Calculated properties

r2SCAN gives NaSb in Pnma a magnetic moment of 0.00 μB/atom.
r2SCAN+rVV10 gives Li3ScTiV3Co5Ge5 in Imm2 a density of 6.75 g/cm³, an energy above competing phases of 51 meV/atom and a cohesive energy of 4.52 eV/atom.